{"compound": "V3Zn", "space_group": "P4/mmm", "system": "on the lattice of V3Al", "method": "r2SCAN meta-GGA", "average distance from each atom to its closest neighbor [Å]": 2.588, "average nearest-neighbor distance at the 14-coordinate Zn site [Å]": 2.822}
{"compound": "NaPTe2Zr2", "space_group": "R-3m", "system": "in the unit cell of NaZr2AsTe2", "method": "r2SCAN meta-GGA", "average distance from each atom to its closest neighbor [Å]": 2.866, "average nearest-neighbor distance at the 6-coordinate P site [Å]": 2.670}